{"compound": "interstitial O near the interface of SiO2 on the polar faces of 4H-SiC (model 3)", "system": "5.6 Å into the 4H-SiC from interface 1, the Si face, (0001), of 4H-SiC against SiO2, bonded to 1 C + 2 Si at charge +2, bonded to 4 Si at charge -2", "method": "HSE", "remark": "one site in one model; its depth differs with its charge; this method missed its lab check", "A_iso(C-13) at the site of maximum spin density, q = +1 [MHz]": 81.8}
{"compound": "a Si vacancy near the interface of Al2O3 on 4H-SiC(0001)", "system": "1.4 Å into the 4H-SiC from interface 2, the C face, (000-1), of 4H-SiC against Al2O3, at a site bonded to 4 C", "method": "HSE", "remark": "one site in one model; the defect moves or rebonds away from this site; this method missed its lab check", "A_iso(C-13) at the site of maximum spin density, q = +1 [MHz]": 110.2}
{"compound": "C on N's site with added H near the interface of pseudomorphic Al0.25Ga0.75N on GaN(0001)", "system": "4.2 Å into the GaN from interface 1, the Ga face, (0001), of GaN against Al0.25Ga0.75N", "method": "HSE", "remark": "one site in one model; the passivant doesn't stay bonded at the defect; this method missed its lab check", "A_iso(C-13) at the site of maximum spin density, q = +1 [MHz]": 34.6}